{"compound": "the reaction Hf(MeCp)(NH)* + H* → Hf(NH)* + MeCpH* on Hf/N-terminated HfN(100)", "system": "MeCpH: 1-methylcyclopentadiene", "method": "rev-vdW-DF2", "remark": "the saddle is only one stage's, and another may be higher; a lower path, on which other bonds change too, may exist; DFT didn't follow the whole path", "d(Hf–C) at the transition state for the bond being cleaved [angstrom]": 3.28, "forming C-H bond distance at the TS [angstrom]": 1.12, "transition-state imaginary-mode wavenumber with immobile slab atoms, sign dropped [cm⁻¹]": 48, "net Bader charge on the adsorbate in the activated complex [e]": -1.26, "zero-point energy contribution to the forward activation barrier [eV]": 0.03}